Simulation summary

Q: What does r2SCAN give for an isolated Co solute atom in LaFeSiH (#129)?
A: The solution energy of Co on the Fe site is -0.34 eV, the enthalpy of solution of Co substituting for Fe at the solubility limit is 0.12 eV and the Co_Fe defect relaxation volume ΔV_rel is -3.2 Å^3.